{"compound": "amorphous oxide with a metal composition of In:Ga:Zn = 2:1:3", "system": "Zn atom (neighbours O at 1.88, 1.93 and 2.03 Å; H at 1.66 Å; nearest metal Zn at 2.66 Å; 1.66 Å from the defect) at interstitial H (charge -1; as H on metal; nearest metals Zn at 1.7 Å, Zn at 1.8 Å, Zn at 1.9 Å, Ga at 3.5 Å and In at 3.5 Å)", "method": "HSE06 ΔSCF on r²SCAN geometries", "remark": "not checked against measurements; a learned potential made the glass; usually not the lowest form at this charge; includes a lasting rearrangement of the glass; without the cell's charged background, about 0.2 eV higher per unit of positive charge", "core-electron binding energy shift ΔCEBE of Zn 2p from the Zn mean in the defect-free film [eV]": -0.35}
{"compound": "amorphous indium-zinc oxide (1:3 In:Zn)", "system": "Zn atom (neighbours O at 2.01, 2.04, 2.05 and 2.13 Å; H at 1.76 Å; nearest metal Zn at 2.78 Å; 1.76 Å from the defect) at an O vacancy holding one H (charge +1; as H on metal; the missing O was bonded to 1 In and 3 Zn; nearest metals Zn at 1.8 Å, Zn at 2.0 Å, In at 2.4 Å, Zn at 2.5 Å and Zn at 3.0 Å)", "method": "r²SCAN ΔSCF", "remark": "not checked against measurements; a learned potential made the glass; without the cell's charged background, about 0.2 eV higher per unit of positive charge", "core-electron binding energy shift ΔCEBE of Zn 2p from the Zn mean in the defect-free film [eV]": 0.16}
{"compound": "amorphous gallium-zinc oxide (2:1 Ga:Zn)", "system": "Zn atom (with a share of the trapped electrons; neighbours O at 1.95, 1.96 and 2.04 Å; nearest metal Ga at 2.33 Å; 3.9 Å from the defect) at interstitial H (charge -1; as a hydroxyl; nearest metals Zn at 2.3 Å, Ga at 2.4 Å, Zn at 2.9 Å, Ga at 2.9 Å and Ga at 3.1 Å)", "method": "HSE06 ΔSCF on r²SCAN geometries", "remark": "not checked against measurements; a learned potential made the glass; metals trap two of the electrons; includes a lasting rearrangement of the glass; without the cell's charged background, about 0.2 eV higher per unit of positive charge", "core-electron binding energy shift ΔCEBE of Zn 2p from the Zn mean in the defect-free film [eV]": -0.84}
{"compound": "amorphous In-Zn oxide (In:Zn = 1:2)", "system": "Zn atom (with a share of the trapped electrons; neighbours O at 1.96, 2.01 and 2.04 Å; nearest metal In at 2.61 Å; 1.57 Å from the defect) at an O vacancy (charge 0; the missing O was bonded to 1 In and 3 Zn; nearest metals Zn at 1.6 Å, In at 1.6 Å, Zn at 2.2 Å, Zn at 2.8 Å and In at 3.3 Å)", "method": "HSE06 ΔSCF on r²SCAN geometries", "remark": "not checked against measurements; a learned potential made the glass; it may ionize in a larger cell", "core-electron binding energy shift ΔCEBE of Zn 2p from the Zn mean in the defect-free film [eV]": -0.21}